{"compound": "cubic zinc telluride", "system": "tungsten incorporated on the zinc sublattice", "method": "HSE", "zero-phonon line energy E_ZPL for capture of an electron by the defect with charge +1 [eV]": 1.22, "relaxation energy E_rel (electron capture, initial charge +1) [eV]": 0.21, "average phonon energy for electron capture in charge state +1 [meV]": 18, "lower bound on the Huang–Rhys factor S for electron capture in charge state +1": 11.4, "classical activation energy for non-radiative electron capture by a centre of charge +1 [eV]": 1.25, "emission peak energy for radiative electron capture in charge state +1 [eV]": 1.01}
{"compound": "B3 aluminum phosphide", "system": "titanium in an interstitial position", "method": "HSE", "remark": "a lower state may be missing; this method missed its lab check on levels", "zero-phonon line energy E_ZPL for capture of an electron by the defect with charge +2 [eV]": 1.38, "relaxation energy E_rel (electron capture, initial charge +2) [eV]": 0.18, "average phonon energy for electron capture in charge state +2 [meV]": 47, "lower bound on the Huang–Rhys factor S for electron capture in charge state +2": 3.8, "classical activation energy for non-radiative electron capture by a centre of charge +2 [eV]": 2.03, "emission peak energy for radiative electron capture in charge state +2 [eV]": 1.21}